Cu2PtSc3 in P-3m1, no. 164; r2SCAN meta-GGA; interband ε2 (3 eV) 5.8; interband ε2 (5 eV) 11
ZnNbTi2 in P4/mmm, no. 123; r2SCAN meta-GGA; interband ε2 (0.5 eV) 57; interband ε2 (0.75 eV) 52; interband ε2 (1 eV) 49; interband ε2 (1.25 eV) 27; interband ε2 (1.5 eV) 22; interband ε2 (2 eV) 23
ZnCu8La3 in P3m1, no. 156; r2SCAN meta-GGA; interband ε2 (3 eV) 11; interband ε2 (5 eV) 7.5
GaV3Nb2 in R-3m, no. 166; r2SCAN meta-GGA; interband ε2 (0.5 eV) 140; interband ε2 (0.75 eV) 64; interband ε2 (1 eV) 39; interband ε2 (1.25 eV) 32; interband ε2 (1.5 eV) 32; interband ε2 (2 eV) 30
Ba2AgAu3As4 in P-4m2; r2SCAN meta-GGA; interband ε2 (0.5 eV) 38; interband ε2 (0.75 eV) 27; interband ε2 (1 eV) 23; interband ε2 (1.25 eV) 15; interband ε2 (1.5 eV) 10; interband ε2 (2 eV) 10
TaSeS in R3m, no. 160; r2SCAN+rVV10; interband ε2 (3 eV) 5.8; interband ε2 (5 eV) 9.7
Pd4Fe in I4/m, no. 87; r2SCAN meta-GGA; interband ε2 (0.5 eV) 93; interband ε2 (0.75 eV) 76; interband ε2 (1 eV) 56; interband ε2 (1.25 eV) 56; interband ε2 (1.5 eV) 45; interband ε2 (2 eV) 25
Pd6GeSi2 in P-62m, no. 189; r2SCAN meta-GGA; interband ε2 (3 eV) 13; interband ε2 (5 eV) 7.8